DFT results

| formula | space group | system | method | remark | result |
|---|---|---|---|---|---|
| platinum (Pt) | - | -1.5% (001) biaxial strain | GFN1-xTB (tight binding) | - | energy relative to the unstrained cell 0.196 meV/atom; mean in-plane stress, positive in tension -0.511 GPa |
| B1 lead selenide | - | uniaxial [001] strain of -3% | DFT (LDA) | - | energy relative to the unstrained cell 12.59 meV/atom; uniaxial stress, positive in tension -5.321 GPa |
| tetragonal lead titanate | - | -1.6% (001) biaxial strain | DFT (PBEsol) | - | energy relative to the unstrained cell 1.852 meV/atom; mean in-plane stress, positive in tension -1.500 GPa |
| zinc selenide (ZnSe) | - | under uniaxial strain of -2.4% in the [001] direction, other dimensions fixed | RPBE+D3 | - | energy relative to the unstrained cell 3.292 meV/atom; uniaxial stress, positive in tension -1.932 GPa |
| YGa2 | P6/mmm | +1.2% biaxial strain in the (0001) plane | AM05 | doubtful | energy relative to the unstrained cell 3.440 meV/atom |
| AlBAs2 | #115 | -1% (001) biaxial strain | PET-OMAD-S (machine-learned potential) | - | energy relative to the unstrained cell 1.743 meV/atom; mean in-plane stress, positive in tension -1.555 GPa |
| α-gallium | - | uniaxial [100] strain of +1% | DFT (PBE) | doubtful | energy relative to the unstrained cell 0.466 meV/atom |
| rhombohedral perovskite lanthanum aluminate | - | +0.5% (0001) biaxial strain | PET-OMat-S (machine-learned potential) | - | energy relative to the unstrained cell 0.708 meV/atom; mean in-plane stress, positive in tension 2.020 GPa |
| rhombohedral Sb | R-3m | -1% biaxial strain in the (0001) plane | vdW-DF-cx | - | energy relative to the unstrained cell 2.010 meV/atom; mean in-plane stress, positive in tension -0.882 GPa |
| antifluorite sodium selenide | #225 | uniaxial [001] strain of -1.5% | PET-OMAD-S (machine-learned potential) | - | energy relative to the unstrained cell 0.664 meV/atom; uniaxial stress, positive in tension -0.545 GPa |
| zincblende cadmium selenide | #216 | +1.6% (001) biaxial strain | DFT (PBEsol) | - | energy relative to the unstrained cell 1.687 meV/atom; mean in-plane stress, positive in tension 0.659 GPa |
| body-centered tetragonal indium | - | uniaxial [100] strain of -2.4% | MACE-MPA-0 (machine-learned potential) | doubtful | energy relative to the unstrained cell 0.456 meV/atom; uniaxial stress, positive in tension -0.245 GPa |
| cuprous oxide (Cu2O) | #224 | +1.5% biaxial (001) strain at constant perpendicular cell length | rigid-ion Morse (force field) | - | energy relative to the unstrained cell 3.790 meV/atom; mean in-plane stress, positive in tension 2.992 GPa |
| layered RhLiO2 | #166 | -1% (0001) biaxial strain | PET-OMAD-S (machine-learned potential) | - | energy relative to the unstrained cell 1.697 meV/atom; mean in-plane stress, positive in tension -2.933 GPa |
| cubic boron arsenide | - | uniaxial [110] strain of -1.5% | optB88-vdW | - | energy relative to the unstrained cell 2.944 meV/atom; uniaxial stress, positive in tension -4.512 GPa |
| hexagonal diamond silicon | - | +3% biaxial (10-10) strain at constant perpendicular cell length | WC | - | energy relative to the unstrained cell 24.82 meV/atom; mean in-plane stress, positive in tension 6.090 GPa |